Computed values

A nearest-neighbor Fe(Ga)–B(Ga) pair in GaN (charge 0, spin 5/2, about C1 symmetry, nucleus: Ga with 4 N at 1.95 to 1.96 Å, 3.21 Å from the atom with the most spin) was studied in DD-PBE0 on HSE06 geometries (remark: the isotropic part lacks core polarization), where its isotropic ⁶⁹Ga hyperfine coupling a equals 6.72 MHz and its axial ⁶⁹Ga hyperfine coupling b (A∥ = a + 2b) equals 1.01 MHz. A vanadium-for-gallium substitution in beta-Ga2O3 in C2/m (charge +1, spin 1/2, on the Ga site with 6 O at a mean 2.00 Å, about Cs symmetry, nucleus: Ga with 4 O at 1.83 to 1.88 Å, 3.47 Å from the atom with the most spin, mean of 2 alike) was studied in r²SCAN on HSE06 geometries (remark: the isotropic part lacks core polarization; in a test radical the isotropic part was over 25% off the all-electron value), where its isotropic ⁶⁹Ga hyperfine coupling a equals 6.68 MHz and its axial ⁶⁹Ga hyperfine coupling b (A∥ = a + 2b) equals 0.63 MHz. Within HSE06, a nearest-neighbor H(i)–Si(Ga) pair in GaAs (charge +1, spin 1/2, about C3v symmetry, nucleus: Ga with 4 As at 2.44 to 2.46 Å, 6.8 Å from the atom with the most spin, mean of 3 alike) (remark: this charge is never the stable one; the isotropic part lacks core polarization) is found to have an isotropic ⁶⁹Ga hyperfine coupling a of 26.7 MHz and an axial ⁶⁹Ga hyperfine coupling b (A∥ = a + 2b) of 1.65 MHz.